Simulation summary

Mn<sub>2</sub>Fe<sub>3</sub>Al<sub>3</sub> (Immm), (010) slab, 7.9 Å slab | r²SCAN | magnetic moment per atom 1.29 Bohr magnetons per atom
TiNiAl<sub>6</sub> (C2/m) | GGA-PBEsol | heat of formation -0.27 eV atom⁻¹
Hf<sub>2</sub>Zr<sub>3</sub>Sb<sub>3</sub> (P6<sub>3</sub>/mcm), titanium incorporated on the hafnium sublattice, 1-in-8 replacement | MS1 | density of electronic states g(E) within roughly 0.4 eV on either side of the Fermi level 0.815 states/eV per atom
SrCaCu<sub>2</sub>P<sub>2</sub> (P-3m1), (11-20) slab, 6.0 Å slab | GGA-PBEsol | calculated VBM–CBM gap 0.44 eV
Ti<sub>4</sub>Ga<sub>5</sub>Sn (P4/m), (110) slab, 17.9 Å slab | HSE | density of electronic states g(E) within roughly 0.2 eV on either side of the Fermi level 0.422 states/eV per atom
BaMgAg<sub>2</sub>In<sub>2</sub> (P-3m1) | HSE | density of electronic states g(E) within roughly 0.4 eV on either side of the Fermi level 0.416 states/eV per atom
Cd<sub>3</sub>Hg<sub>3</sub>SeTe<sub>5</sub> (Pmm2), neutral cadmium vacancy defect (site 1 of 3), 24-atom supercell, referenced to the pure elements | GGA-PBEsol | E<sub>form</sub> 2.44 eV
Pt<sub>4</sub>InP (P4/mmm), neutral platinum vacancy defect, 24 atoms per supercell | r²SCAN | density of electronic states g(E) within roughly 0.4 eV on either side of the Fermi level 0.325 states/eV per atom
α-Mg<sub>2</sub>C<sub>3</sub>, rhenium incorporated on the magnesium sublattice, with 4.17% rhenium | HSE | calculated largest E<sub>g</sub> near the Fermi energy 1.023 eV | calculated electronic gap between occupied and empty levels 1.023 eV | net spin magnetic moment per cell 1 Bohr magnetons | largest on-site spin moment 0.396 Bohr magnetons
cubic double perovskite Sr<sub>2</sub>AlNbO<sub>6</sub>, platinum incorporated on the niobium sublattice, 1-in-4 replacement | mBJ | net spin magnetic moment per cell 1 Bohr magnetons | largest on-site spin moment 0.401 Bohr magnetons
Al2O3 (Pbcn), Te substituting for Al, 12.5% Te | r²SCAN | net spin magnetic moment per cell 1 Bohr magnetons | largest on-site spin moment 0.214 Bohr magnetons
LaScP<sub>2</sub> (R-3m), (10-10) slab, 11.5 Å slab | r²SCAN (remark: doubtful: it includes the strain energy of another functional's geometry) | specific surface energy 1.68 J m⁻²